Computed values

Q: What does HSE06 on r2SCAN geometries give for an O atom (bonded to 1 Ga and 2 Zn; 2.65 Å from the defect) at an O vacancy holding two H (charge +2; as one H on metal and a hydroxyl; the missing O was bonded to 1 In and 3 Zn; nearest metals Zn at 1.9 Å, In at 1.9 Å, Zn at 2.0 Å, Zn at 3.1 Å and Zn at 3.2 Å) in reduced-density amorphous InGaZnO4 (ρ = 4.75 g cm⁻³) (remark: such values missed their lab check; a learned potential made the glass)?
A: The C_Q(¹⁷O) is 5.14 MHz.

Task: estimate the LAK on r2SCAN geometries result for an O atom (bonded to 1 In, 1 Ga and 2 Zn; 2.84 Å from the defect) at an O vacancy holding one H (charge -1; as H on metal; the missing O was bonded to 1 In, 1 Ga and 2 Zn; nearest metals Ga at 1.9 Å, Zn at 2.0 Å, Zn at 2.3 Å, In at 2.9 Å and Zn at 3.5 Å) in In-Ga-Zn oxide (amorphous, 1:3:6 metal atomic ratio) (remark: such values missed their lab check; a learned potential made the glass; it may ionize in a larger cell; metals trap two of the electrons, and in HSE06 such forms are almost never as stable as charge +1).
Answer: C_Q(¹⁷O) -1.71 MHz